Simulation summary

compound	symmetry	system	method	remark	result
formation of [Mn(C6H4O2)(OH)(H2O)2]⁻ from aqueous [Mn(C6H4O2)(H2O)4] with release of H2O and H⁺	-	ligand, in any protonation state: catecholate	ωB97M-V/C-PCM//B3LYP-D4 with no outer waters and a literature proton hydration energy	the same calculation in ωB97M-V/SMD missed its lab check	acidity constant pK_a at 25 °C 12.7
gas-phase reaction SiCl3F + HF → SiCl2F2 + HCl	-	-	ωB97M-V//ωB97X-D3(BJ)	-	enthalpy of reaction at 298 K -54.5 kJ mol⁻¹; free enthalpy of reaction Δ_rG at 100 °C and 1 bar -56.3 kJ mol⁻¹; free enthalpy of reaction Δ_rG at 200 °C and 1 bar -56.8 kJ mol⁻¹; free enthalpy of reaction Δ_rG at 300 °C and 1 bar -57.2 kJ mol⁻¹; free enthalpy of reaction Δ_rG at 400 °C and 1 bar -57.5 kJ mol⁻¹
initial complex formed between Al(CH3)2Cl and GeH2 in the gas phase en route to the insertion product Al(GeH2CH3)(CH3)Cl	-	singlet state	PW6B95-D3(BJ)//ωB97X-D3(BJ)	not checked against measurements	298 K enthalpy referenced to the isolated reactants -114.8 kJ mol⁻¹
β-Si3N4(0001) surface with 6.0 Si-H and 6.0 NH groups per nm²	-	etch step (*N)2(*NH)SiH + HCl(g) → (*N)(*NH)SiHCl + *NH (HCl breaking the Si-N back bond (to *N)), cell area 1.50 nm²	HSE06-D3(BJ)//r²SCAN+rVV10 with a ωB97M-V cluster correction	not checked against measurements	adsorption energy E_ads before reaction (negative = exothermic) -0.29 eV; ΔE_rxn from isolated reactants to product 0.88 eV
freestanding (001)-oriented antipolar Pbca HfO2 thin film with a thickness of 6 cation layers	-	hkl for a 10.0 × 5.2 × 5.0 Å cell, adsorbate-free, 2 Hf → La substitution + 1 O vacancy per 52 Å² cell, La in cation layer 2 (surface = 1)	LDA on r²SCAN+rVV10 geometries	not checked against measurements; includes a lasting rearrangement of the host	La solution energy with hexagonal La2O3 as reactant and monoclinic HfO2 as product 0.270 eV per La; doping-induced shift of the dopant-side vacuum level relative to the far-side vacuum level -0.49 eV
Ti	P6_3/mmc	freestanding 1.86 nm thick membrane with (0001) surface orientation, made, 8-layer slab	PBEsol on rescaled r²SCAN geometries	functionals differ widely on its moments	DOS at E_F 1.39 states/(eV atom)
Ru(0001)-(2×2) with 0.25 ML of O in hcp sites	-	intact adsorbed ZnMe2, coverage = 0.99/nm2	r²SCAN on r²SCAN+rVV10 geometries	at best metastable, as a reacted form is lower	work function after adsorption 4.82 eV
gas-phase reaction SiI3OCH3 + HI → SiI4 + CH3OH	-	-	transition-state theory with Eckart tunneling on ωB97M-V//ωB97X-D3(BJ)	this method missed its lab check on rates	base-10 logarithm of the high-pressure-limit probability of reaction per collision at 100 °C -19.3; base-10 logarithm of the high-pressure-limit probability of reaction per collision at 200 °C -16.3; base-10 logarithm of the high-pressure-limit probability of reaction per collision at 300 °C -14.3; base-10 logarithm of the high-pressure-limit probability of reaction per collision at 400 °C -12.9